First-principles data

| Crystal | Symmetry | Theory | Remark | Energy of mixing from RbGa3 and CsGa3 in the I-4m2 structure [meV/atom] |
|---|---|---|---|---|
| CsRb2Ga9 | I-4m2 | rSCAN | doubtful: it includes the strain energy of another functional's geometry | 3.446 |